Computed values

## P on the Ni sublattice at the Σ5 (210)[001] symmetric tilt GB of NiSi2 with the fluorite structure, solute at the most compressed Ni site of the GB, 1 atom per 1.30 nm²
DFT (r2SCAN) results
remark: not checked against measurements; a lower, rearranged form isn't counted
ΔE_seg from a substitutional site in bulk NiSi2 (negative = attractive): -0.43 eV